| crystal | symmetry | system | functional | specific surface energy [J/m^2] |
|---|---|---|---|---|
| Sc4Rh2NiGa | R-3m | (10-10) surface, 6.5 Å film | r2SCAN | 1.64 |